First-principles data

At the RPBE//rev-vdW-DF2 level, *CCHCHCHC → *CCHCHCC + *H on the Al/Sc-terminated Al3Sc(111) facet (remark: not checked against measurements) shows a reaction energy with each species adsorbed separately of 0.50 eV.
At the r2SCAN+rVV10//rev-vdW-DF2 level, the reaction Rh(hfac)(CO)2* + H* → Rh(CO)2* + Hhfac* on Rh(111) (Hhfac: hexafluoroacetylacetone (enol), hfac: hexafluoroacetylacetonate) (remark: this method puts whole depositions too far uphill; the slab's lower magnetic state isn't used) shows a reaction energy with each species adsorbed separately of 0.23 eV.
According to ωB97M-V//r2SCAN+rVV10, the reaction Si-H* + aniline → Si-NHPh* + H2 on Si(100)-2×1:H, with a single H on every dimer atom (1.18 nm² cell) (remark: not checked against measurements) has an energy change of reaction from isolated reactants to adsorbed products of -0.47 eV, a reaction energy including product desorption, relative to the separated reactants of -0.38 eV and a ΔE_des (gaseous product) of 0.09 eV.
According to rev-vdW-DF2//r2SCAN+rVV10, the reaction O-H* + Hf(NMe2)4 → O-Hf(NMe2)3* + HNMe2 (Hf(NMe2)4 = tetrakis(dimethylamido)hafnium) at a full inhibitor layer of (dimethylamino)trimethylsilane (bound by SiMe3(NMe2) + H* → SiC3H9* + C2H7N; 2.5 per nm²), less one molecule per cell, on disordered RuO2 layer on Ru(0001), with 3.8 OH per nm² (a model of ruthenium's native oxide) (1.57 nm² cell) (remark: not checked against measurements; its electronic state is in doubt; one patch of a glass that a learned potential made) has an energy change of reaction from isolated reactants to adsorbed products of -2.15 eV and a reaction energy including product desorption, relative to the separated reactants of -2.25 eV.
According to r2SCAN+rVV10, the reaction [C2H5O]* + Mo(PhEt)2 → [C2H5O]Mo(PhEt)* + PhEt (Mo(PhEt)2 = bis(ethylbenzene)molybdenum) at a full inhibitor layer of ethanol (bound by EtOH + OH* → C2H5O* + H2O; 5.4 per nm²), less one molecule per cell, on amorphous Al2O3 with 7.2 OH per nm² (1.11 nm² cell) (remark: not checked against measurements; one patch of a glass that a learned potential made; the separated products may be too high; the slab has a lower form) has a reaction energy including product desorption, relative to the separated reactants of 2.03 eV.
According to optB88-vdW//r2SCAN+rVV10, the reaction Mo(cht)(CO)3 → Mo(cht)(CO)2* + CO* (Mo(cht)(CO)3 = tricarbonyl(cycloheptatriene)molybdenum) on clean Ru(0001) (1.01 nm² cell) (remark: not checked against measurements) has an energy change of reaction from isolated reactants to adsorbed products of -4.00 eV.
At the rev-vdW-DF2 level, the reaction SiH2Cl2* → SiH2Cl* + Cl* on Co/Si-terminated CoSi(100) precovered with 20.5 Co per nm² (1.17 nm² cell) (remark: not checked against measurements; it may split as it lands; an adsorbed state may be short-lived) shows a reaction energy with each species adsorbed separately of -2.38 eV.
At the RPBE//rev-vdW-DF2 level, bond scission in SiBrCl* yielding SiBr* + Cl* on hexagonal MoSi2(10-11) terminated by Si atoms (remark: not checked against measurements) shows a reaction energy with each species adsorbed separately of -0.39 eV.
According to HSE06-D3(BJ)//r2SCAN+rVV10, the etch step (*Si)2(*SiCl)GeCl + H(g) → (*Si)2GeHCl + *SiCl• (H• breaking the Ge-Si dimer bond, from the Ge side) on Si0.5Ge0.5(100) (2×1) reconstruction with one Cl on each atom of the dimers (at a site where one Ge atom starts bonded to Cl at 2.16, Si at 2.40, Si at 2.41, Si at 2.46 Å, 1.22 nm² cell) (remark: not checked against measurements; one random arrangement of the alloy; other bonds change too) has a reaction energy from the separated reactants to the product of -1.45 eV.
According to optB88-vdW//rev-vdW-DF2, CH3CH* → CH3* + CH* on the Si-terminated HfSi(210) surface (b < c < a) (remark: not checked against measurements) has a reaction energy with each species adsorbed separately of 0.55 eV.
According to RPBE//rev-vdW-DF2, the reaction CH3C* → CH3* + C* on Ir(211) (remark: not checked against measurements) has a reaction energy with each species adsorbed separately of 0.40 eV.
At the optB88-vdW//r2SCAN+rVV10 level, the reaction [C2H6N]* + Ru(dmbd)(CO)3 → [C2H6N]Ru(dmbd)(CO)2* + CO (Ru(dmbd)(CO)3 = tricarbonyl(2,3-dimethylbutadiene)ruthenium) at a full inhibitor layer of bis(dimethylamino)dimethylsilane (bound by SiMe2(NMe2)2 → SiC4H12N* + C2H6N*; 1.1 per nm²) on clean TiN(100) (1.78 nm² cell) (remark: not checked against measurements) shows a reaction energy including product desorption, relative to the separated reactants of 0.58 eV.
At the RPBE//rev-vdW-DF2 level, the reaction Al(CH3)2(Cp)* → Al(CH3)(Cp)* + CH3* on Al-terminated RuAl(100) (remark: this method puts whole depositions too far uphill) shows a reaction energy with each species adsorbed separately of 0.00 eV.
According to optB88-vdW//rev-vdW-DF2, the SiCH3* → CH3* + Si* step on the Ni-terminated δ-Ni2Si(100) slab (axes b < a < c) (remark: not checked against measurements; the surface itself rearranges) has a reaction energy with each species adsorbed separately of 0.40 eV.
According to rev-vdW-DF2, MoOI3(ads) → MoOI2(ads) + I(ads) on Mo(110) at a Si precoverage of 14.3 nm⁻² (1.12 nm² cell) (remark: this method puts whole depositions too far uphill; the surface itself rearranges) has a reaction energy with each species adsorbed separately of -0.11 eV.
At the r2SCAN+rVV10//rev-vdW-DF2 level, Co(0001): cyclo[CH2CH2CH2CHCH]* → cyclo[CH2CH2CHCHCH]* + H* (remark: not checked against measurements) shows a reaction energy with each species adsorbed separately of 0.00 eV.
At the optB88-vdW//rev-vdW-DF2 level, CF3C(O)CC(O)CF(O)O* → CF3C(O)CC(O)CFO* + O* on Cu(111) (remark: not checked against measurements) shows a reaction energy with each species adsorbed separately of -0.31 eV.
At the PBE0-D3(BJ) on r2SCAN+rVV10 geometries level, the reaction Si-CH3 + H2 → Si-H + CH4 of one molecule with one Si-CH3 bond in porous low-k organosilicate glass (SiCOH) with two methyl groups per three Si atoms (simulated as Si27C18O45H54) (at one 1.84 Å bond picked for a low transition state, with the attacked Si bonded to 3 O and 1 C, and the leaving C to 3 H and 1 Si at angles of 109°, 111° and 112° to the bond) (remark: the same calculation in r2SCAN+rVV10 missed its lab check on reaction energies; the glass is a bond-switching model) shows an overall reaction energy from the separated molecule and glass to the reacted glass and gaseous by-product (negative if exothermic) of -0.04 eV.
According to RPBE//r2SCAN+rVV10, the reaction RuO4 → RuO3* + O* on bare W(110) (1.13 nm² cell) (remark: not checked against measurements; other bonds change too) has an energy change of reaction from isolated reactants to adsorbed products of -7.82 eV.
According to optB88-vdW//rev-vdW-DF2, SiH2OC(CH3)(CHC(CH3)(O))(a) fragmentation to acac(a) + SiH2(a) on (111)-oriented NiSi2 with a terminating layer of Si (acac: acetylacetonate) (remark: not checked against measurements) has a reaction energy with each species adsorbed separately of 0.71 eV.
According to rev-vdW-DF2, the reaction IrH* → Ir* + H* on Si-terminated IrSi(011) (axes b < a < c) (remark: this method puts whole depositions too far uphill) has a reaction energy with each species adsorbed separately of 0.23 eV.
According to ωB97M-V//r2SCAN+rVV10, the reaction Ru(chd)(CO)3 → Ru(chd)(CO)2* + CO (Ru(chd)(CO)3 = tricarbonyl(1,3-cyclohexadiene)ruthenium) on non-crystalline Si3N4 with 4.3 surface NH2 and 4.3 surface NH per square nanometer (1.16 nm² cell) (remark: not checked against measurements; its edge-sharing tetrahedra may be unusually reactive; one patch of a glass that a learned potential made; the slab has a lower form) has an energy change of reaction from isolated reactants to adsorbed products of -0.01 eV, a reaction energy including product desorption, relative to the separated reactants of 0.18 eV and a ΔE_des (gaseous product) of 0.19 eV.
At the r2SCAN+rVV10//rev-vdW-DF2 level, CHC(ads) → C2(ads) + H(ads) on Si-terminated RhSi(011) (MnP type, axes b < a < c) (remark: not checked against measurements) shows a reaction energy with each species adsorbed separately of 0.84 eV.
According to rev-vdW-DF2//r2SCAN+rVV10, the etch step CHF3(g) → CHF2 (near the surface, with no covalent bond to it) + F (on 1 Ni) (CHF3 breaking its C-F bond) on clean NiO(100) (1.38 nm² cell) (remark: not checked against measurements; its electronic state is in doubt; no Hubbard U) has a reaction energy from the separated reactants to the product of 1.44 eV.